Calculated properties

| Crystal | Symmetry | Method | Average volume per atom [Å³ per atom] |
|---|---|---|---|
| CuGaSSe | P3m1, no. 156 | PET-OMat-S (machine-learned potential) | 21.3 |
| FePd3 | Pmmm, no. 47 | MACE-MPA-0 (machine-learned potential) | 14.8 |
| Mg2TeSe | P-4m2, no. 115 | DFT (PBE) | 30.5 |
| PbCdI4 | P2/m, no. 10 | MACE-MPA-0+D3(BJ) (machine-learned potential) | 38.5 |
| spinel ZnNi2O4 | - | MACE-MPA-0 (machine-learned potential) | 10.2 |
| WMoO6 | Pmc21, no. 26 | r2SCAN+rVV10 | 12.3 |
| MgCdTe2 | P3m1, no. 156 | PET-OMat-S (machine-learned potential) | 35.4 |
| MnFe6 | C2/m | MEAM (force field) | 11.8 |